Within PBEsol at r2SCAN's lattice, interstitial O next to interstitial O in diamond cubic Si in Fd-3m (charge 0, Cs symmetry, local vibrational mode: the 2nd highest of 4, an asymmetric Si-O-Si stretch) is found to have a harmonic frequency calculated in the 64-atom host supercell with one k-point of 941 cm-1. The band of the rock of CH3 bonded to Si (mixed with the antisymmetric Si-C stretch of CH3 bonded to Si; the 3rd highest in wavenumber of 3 such; one mode per cell) at the reacting site before the step O-H* + O-SiMe2(NMe2)* → (O)2SiMe2* + HNMe2 (earlier: SiMe2(NMe2)2 binds at O-H and loses NMe2 as HNMe2) on amorphous SiO2 with a surface OH density of 4.1 nm⁻² (1.5 nm² supercell) was studied in rev-vdW-DF2 (remark: such values missed their lab check in r2SCAN+rVV10; one small patch, and a learned potential made the glass), where its harmonic vibrational wavenumber ν̃ equals 674 cm-1. The band of the N-H stretch of hydrogen-bonded NH bonded to two Si (the lower in wavenumber of 2 such; one mode per cell) at the reacting site after the step N-H* + SiMe3Cl → N-SiMe2Cl* + CH4 on (0001) face of beta-Si3N4 carrying 6.0 NH2 sites and 6.0 NH sites per nm² (1.5 nm² supercell) was studied in r2SCAN+rVV10 (remark: such values missed their lab check in r2SCAN+rVV10; the product may have lower forms), where its harmonic vibrational wavenumber ν̃ equals 3161 cm-1 and its harmonic wavenumber after deuteration (H → D) equals 2310 cm-1. An interstitial carbon atom in m-hafnium oxide (charge +4, C1 symmetry, local vibrational mode: the highest of 4) was studied in r²SCAN (remark: its lab check passed, but had no case like this; the structure may be metastable in r2SCAN), where its ω_harm equals 1100 cm-1, its harmonic frequency with ¹³C substituted for ¹²C at the defect C atom equals 1066 cm-1 and its harmonic wavenumber after ¹⁶O → ¹⁸O isotopic substitution of one oxygen atom 1.39 Å from the defect's carbon equals 1095 cm-1. Within r2SCAN+rVV10, the band of the O-H stretch of OH bonded to Mo (one mode per cell) at the reacting site after the step O-MoF5* + H2O → O-MoF4(OH)* + HF (earlier: MoF6 binds at O-H and loses F as HF) on hydroxylated α-Al2O3(0001), with 15.3 bridging OH per nm² (1.4 nm² cell) (remark: such values missed their lab check in r2SCAN+rVV10; the product may have lower forms) is found to have a harmonic vibrational wavenumber ν̃ of 3756 cm-1, a band position with Morse anharmonic correction of 3569 cm-1 and a harmonic wavenumber after deuteration (H → D) of 2734 cm-1. The band of the bend of GeH bonded to two Ge (mixed with the bend of H bonded to two Ge; the lower in wavenumber of 2 such; one mode per cell) at the reacting site after the step H* + H* → H2(g) (with both atoms from the first of two neighbouring top atoms that aren't dimerised (GeH-H and GeH-H); each site atom also has an outer H) on H-terminated Ge(001)-(2×1) (2.6 nm² supercell) was studied in GGA-PBEsol (remark: the product may have lower forms), where its harmonic vibrational wavenumber ν̃ equals 347 cm-1.